First-principles data

| Compound | Case | Method | Remark | Static dielectric constant perpendicular to c at fixed strain | Static dielectric constant parallel to c at constant strain, ε$_∥$^S |
|---|---|---|---|---|---|
| Zn and W co-doped wurtzite GaN (6.25% and 2.08% of cation sites, respectively) | stress-free, Ga$_{44}$Zn$_3$WN$_{48}$ SQS supercell, one configuration | PBEsol | not checked against measurements | 10.73 | 12.32 |
| wurtzite Al0.75Sc0.25N with Zn on 8.33% of the cation sites and O on 8.33% of the anion sites | stress-free, one quasi-random Al32Sc12Zn4N44O4 cell | HSE06 | - | 9.05 | 12.55 |